Calculated properties

Crystal; System; Method; Remark; per-cell infrared absorption intensity summed over x and y in the surface plane [km/mol]
Si(100)-(2×1), with one H on each dimer atom; "band of the rock of CH3 bonded to C (mixed with the rock of CH2 bonded to two C; rock of CH2 bonded to C and Si; one mode per cell) at the reacting site after the step Si-H* + Si(nPr)(OMe)3 → Si-Si(nPr)(OMe)2* + MeOH, 1.2 nm² cell"; PBEsol; "not checked against measurements; the product may have lower forms; rough, from few k-points"; 16